Crystal, Space group, System, Theory, Quadrupole coupling eQVzz/h of ²³Na [MHz], Field-gradient asymmetry η, Net spin on the atom (in its Voronoi cell) [electrons]
wurtzite zinc monoxide, No. 186, "Cu-Na pair (Cu_Zn–Na_Zn), charge 0, spin 1, about Cs symmetry, nucleus: Na with 4 O at 2.17 to 2.25 Å, part of the defect, 3.17 Å from the atom with the most spin", hybrid DFT (HSE06), 1.68, 0.32, 0.001